Q: What does r2SCAN ΔSCF on r2SCAN+rVV10 geometries give for a surface Zr atom (bonded to 6 O, and to O of the adsorbate; 1.0 Å below the adsorbate-free surface's top heavy atom; one of 2 alike) beside intact adsorbed acetylacetone (enol) on bare (-111) surface of monoclinic ZrO2 (adsorbate coverage of 0.75 per nm²) (remark: its lab check passed, but had no case like this; its calibration, in a metal, may not carry over; at best metastable, as a reacted form is lower; less sure for a transition metal in a compound)?
A: The core-level Zr 3d5/2 binding energy (from the vacuum level of the adsorbate-free surface, calibrated to one measured line) is 186.78 eV.